Calculated properties

Within r2SCAN+U+rVV10, triclinic HgMnI$_3$ (P$\bar{1}$) is found to have a calculated lowest direct bandgap of 2.24 eV and a bandgap calculated with spin–orbit coupling (SOC) of 2.08 eV.